First-principles data

According to HSE, arsenic at the oxygen position in monoclinic HfO₂ (on the O site with 3 Hf neighbours at a mean 2.08 Å, net spin 0 μB at charge +3 and 1 μB at charge +2, in a metastable form at charge +3) (remark: it has rearranged away from the named sites; one charge is never the lowest (negative U); the host also self-traps holes; such barriers missed their lab check, and real ones can be far lower) has a classical capture barrier from the configuration-coordinate curves (hole capture at charge +2) of 0.84 eV and a Marcus capture barrier (hole capture at charge +2) of 0.16 eV.